First-principles data

formula & system & functional & remark & Hirshfeld moment on Cr [μB] & net spin moment [μB] \\
\hline
lone chromium (Cr) atom on free-standing pristine monolayer 1H-MoS$_2$, lattice stretched 2% in both in-plane directions & at its final position after adsorption & r2SCAN+rVV10 & the spin state depends on the k-mesh & 4.25 & 4 \\